Simulation summary

Calculations on a sheet of MoSTe [R3m] (1 layer) with SevenNet-l3i5+D3(BJ) (machine-learned potential) yield an energy of cleavage of 0.57 J m-2.
With PBE+D3(BJ), we obtain for a nanosheet of WMoS2Te2 [Cm, No. 8] (1L) an energy of cleavage of 0.69 J m-2.